A surface Hf atom (bonded to 6 O, and to N of the adsorbate; 3.2 Å below the adsorbate-free surface's top heavy atom) beside intact adsorbed pyridine on a-HfO2 with OH coverage of 6.7 nm⁻² (surface coverage 0.84 nm⁻²) was studied in PBEsol ΔSCF on r²SCAN+rVV10 geometries (remark: its lab check passed, but had no case like this; one small patch, and a learned potential made the glass; its calibration, in a metal, may not carry over; less sure for a transition metal in a compound), where its core-level Hf 4f7/2 binding energy (from the vacuum level of the adsorbate-free surface, calibrated to one measured line) equals 20.42 eV.